formula & space group & functional & density of states within about 0.2 eV of the Fermi energy [states/eV per atom] \\
\hline
AuNiO2 & P-4m2 & TPSS & 0.613 \\